Simulation summary

RPBE//rev-vdW-DF2 predicts that Hf7P4 in C2/m (remark: not checked against measurements) has a ΔG_f at T = 200 °C (harmonic, reference states: solid Hf, black P) of -1.021 eV atom⁻¹, a ΔG_f at T = 300 °C (harmonic, reference states: solid Hf, black P) of -1.017 eV atom⁻¹ and a ΔG_f at T = 400 °C (harmonic, reference states: solid Hf, black P) of -1.012 eV atom⁻¹.
RPBE predicts that O at the symmetric Σ9 (114)[1-10] tilt GB in Mo (bcc) (solute concentration per unit boundary area: 1.19 nm⁻²) (remark: the same calculation in r2SCAN missed its lab check) has a minimum segregation energy over all sites, relative to the most stable bulk Mo site (negative if bound) of -2.20 eV.